Computed values

At the LDA level, Bi1 I6 In1 K2 [R3] shows a formation energy of -1.18 eV/atom.
At the PET-MAD-S 1.6 (machine-learned potential) level, Sc2GaAl2N5 [R-3m] shows a formation energy of -1.47 eV/atom.